Simulation summary

When a Sn<sub>Mg</sub> center in MgO (net spin 1 μB at charge +1 and 0 μB at charge 0) is calculated with DFT-HSE06 (remark: one charge is never the lowest (negative U); such values missed their lab check), the relaxation energy in charge state +1, from the equilibrium geometry of charge state 0 is 1.35 eV, the S<sub>HR</sub> in charge state +1, from the geometry of charge state 0 is 18, the energy of the effective phonon mode at charge +1, 1D configuration coordinate for the +1/0 transition is 72 meV, the relaxation energy in charge state 0, from the equilibrium geometry of charge state +1 is 1.36 eV, the S<sub>HR</sub> in charge state 0, from the geometry of charge state +1 is 17 and the energy of the effective phonon mode at charge 0, 1D configuration coordinate for the +1/0 transition is 74 meV.

We ran PBEsol ΔSCF on r2SCAN geometries on Be on Ga's site next to a vacancy of N in wurtzite GaN [P63mc] (charge +2, atom: Be with 3 N at 1.69 to 1.70 Å, part of the defect) (remark: such values missed their lab check, which had only other elements) and found that its Be 1s core-level shift with respect to Be_Ga in the -1 charge state is 1.28 eV.

We ran DFT-r2SCAN on an O atom (bonded to 2 In and 1 Zn; 2.96 Å from the defect) at an O vacancy holding one H (charge +1; as H on metal; the missing O was bonded to 4 In; nearest metals In at 1.9 Å, In at 2.4 Å, In at 2.4 Å, In at 2.8 Å and Zn at 3.5 Å) in non-crystalline In-Zn oxide of metal composition In:Zn = 2:1 (remark: not checked against measurements; a learned potential made the glass; without the cell's charged background, about 0.2 eV higher per unit of positive charge; with the core hole its sign may differ) and found that its initial-state O 1s core-level shift (CLS) from the mean O binding energy in the defect-free film is 0.18 eV and its ΔE<sub>B</sub>(O 1s, initial state) with respect to the same site in the defect-free cell is 0.15 eV.

We ran DFT-HSE06 on the Mg<sub>Hf</sub>–Ti<sub>Hf</sub> pair in monoclinic HfO<sub>2</sub> [P2<sub>1</sub>/c] (net spin 0 μB at charge 0 and 1 μB at charge -1, in a metastable form at charge -1) (remark: one charge is never the lowest (negative U); such values missed their lab check) and found that its relaxation energy in charge state 0, from the equilibrium geometry of charge state -1 is 1.10 eV, its S<sub>HR</sub> in charge state 0, from the geometry of charge state -1 is 19, its energy of the effective phonon mode at charge 0, 1D configuration coordinate for the 0/-1 transition is 51 meV, its relaxation energy in charge state -1, from the equilibrium geometry of charge state 0 is 1.13 eV, its S<sub>HR</sub> in charge state -1, from the geometry of charge state 0 is 20 and its energy of the effective phonon mode at charge -1, 1D configuration coordinate for the 0/-1 transition is 49 meV.

We ran DFT (LDA) on a bilayer of boron phosphide on WSSe (S-W-Se from the bottom) in AbA Bc stacking (sites lettered from the bottom, anions in capitals, strained to a common lattice) (remark: not checked against measurements) and found that its valence-band maximum (VBM) vs. vacuum above the slab is -5.333 eV and its energy of the conduction band bottom with the top-side vacuum level set to zero is -4.555 eV.

We ran r2SCAN on r2SCAN+rVV10 geometries on a surface N atom (bonded to 3 Ti, and to Al of the adsorbate; 0.1 Å above the adsorbate-free surface's top heavy atom) beside intact adsorbed AlCl3 on TiN(111) with NH adsorbed at 100% of the lattice positions that the next N atoms would occupy (coverage 1.08 per nm²) (remark: an idealized termination; a bond of the surface opens) and found that its initial-state Bader charge of N (no core hole) is -1.77 e and its N Bader charge (core-hole state, incl. hole charge) is -1.49 e.

When a C atom (in a molecule with no bond to the surface; bonded to 3 H and C; C-C 1.53 Å) of intact adsorbed 2,2,6,6-tetramethyl-3,5-heptanedione (enol) on α-cristobalite SiO2(101) with 2.4 OSiMe3 and 2.4 OH per nm² (coverage 0.61 per nm²) is calculated with HSE06 ΔSCF on r2SCAN+rVV10 geometries (remark: not checked against measurements; one of several forms of this termination), the core-level C 1s binding-energy shift (relative to C bonded to 3 H and C in gaseous Hthd, a mean over 3 such atoms) is -0.86 eV.

When a 6-layer stack of BN in Ab Bc Ca Bc Ca Ab stacking (sites lettered from the bottom, anions in capitals) is calculated with optB86b-vdW (remark: not checked against measurements), the ΔV (electrostatic potential averaged over atomic sites, layer 2 − layer 1, counted from the bottom) is 163.2 mV, the ΔV (electrostatic potential averaged over atomic sites, layer 3 − layer 2, counted from the bottom) is 141.1 mV, the ΔV (electrostatic potential averaged over atomic sites, layer 4 − layer 3, counted from the bottom) is -134.7 mV, the ΔV (electrostatic potential averaged over atomic sites, layer 5 − layer 4, counted from the bottom) is 139.3 mV and the ΔV (electrostatic potential averaged over atomic sites, layer 6 − layer 5, counted from the bottom) is 117.8 mV.

When a coherent, periodic (111) multilayer of perovskite-phase SrTiO<sub>3</sub> and CaZrO<sub>3</sub> (3 and 1 cation planes in turn, stress-free, space group R3, pseudocubic axes a ≤ b ≤ c) is calculated with DFT (LDA) (remark: the same calculation in r2SCAN+rVV10 missed its lab check; the cell is polar, so this may be a frozen ferroelectric's response; omits the quantum motion that keeps real SrTiO3 non-polar), the ω<sub>soft</sub> (E ∥ c) is 178 cm^-1, the a-axis soft-mode contribution normalized to the a-axis ionic dielectric constant is 0.14 and the fraction of the c-axis ionic permittivity due to the soft mode is 0.14.

We ran HSE06 ΔSCF on r2SCAN geometries on a Ga atom (neighbours O at 1.82, 1.86 and 1.87 Å; H at 1.59 Å; nearest metal Zn at 3.11 Å; 1.59 Å from the defect) at interstitial H (charge -1; as H on metal; nearest metals Ga at 1.6 Å, Zn at 1.8 Å, Ga at 2.8 Å, Ga at 2.9 Å and In at 3.1 Å) in amorphous In-Ga-Zn-O (In:Ga:Zn = 1:4:1) (remark: not checked against measurements; a learned potential made the glass; usually not the lowest form at this charge; includes a lasting rearrangement of the glass; without the cell's charged background, about 0.2 eV higher per unit of positive charge) and found that its XPS chemical shift ΔE<sub>b</sub> of the Ga 2p level relative to its mean in the defect-free film is -0.47 eV.

When the reaction Mn(N2H4)* + N2H4(g) → Mn(N2H4)2* at a top Mn atom (originally bonded to 5 Cl) on (10-14) MnCl<sub>2</sub> surface (1.58 nm² cell) is calculated with RPBE//r2SCAN+rVV10 (remark: not checked against measurements), the reaction energy of ligand uptake is -0.74 eV.

We ran LAK on r2SCAN geometries on an In atom (with a share of the trapped electrons; neighbours O at 2.08, 2.10, 2.11 and 2.20 Å; nearest metal In at 2.86 Å; 2.07 Å from the defect) at an O vacancy (charge 0; the missing O was bonded to 2 In and 1 Zn; nearest metals In at 1.8 Å, Zn at 2.0 Å, In at 2.1 Å, In at 3.5 Å and Ga at 3.5 Å) in amorphous In-Ga-Zn-O (In:Ga:Zn = 4:2:3) (remark: such values missed their lab check, which had only other elements; a learned potential made the glass) and found that its ¹¹⁵In quadrupolar coupling constant C_Q is 132 MHz and its electric field gradient asymmetry parameter is 0.38.